evGW@r2SCAN predicts that GaBNAs in P-6m2 (+1% biaxial strain in the (0001) plane) has a computed energy gap of 0.38 eV.
rVV10 gives Lu3ScC2Cl4 in Pm, no. 6 (remark: doubtful: it relaxed to a cell whose proportions differ from the given one's by over 8%) a bulk modulus B of 47 GPa.